Calculated properties

When interstitial N in HfZrO4 in Pc (polar orthorhombic phase, Hf and Zr in alternate (001) planes, charge +2, spin 1/2, about C1 symmetry, nucleus: Zr with 6 O at 2.06 to 2.25 Å and 1 N at 2.16 Å, 2.16 Å from the atom with the most spin) is calculated with DD-PBE0 on HSE06 geometries (remark: the isotropic part is numerically unsure by about 3 MHz; the isotropic part lacks core polarization), the ⁹¹Zr isotropic hyperfine coupling constant is 5.08 MHz.
When F_i–H_i in baddeleyite (ZrO2) (charge +1, spin 1/2, about C1 symmetry, nucleus: Zr with 7 O at 2.05 to 2.28 Å, 4.29 Å from the atom with the most spin) is calculated with DD-PBE0 on HSE06 geometries (remark: the isotropic part is numerically unsure by about 3 MHz; the isotropic part lacks core polarization), the ⁹¹Zr isotropic hyperfine coupling constant is -9.54 MHz.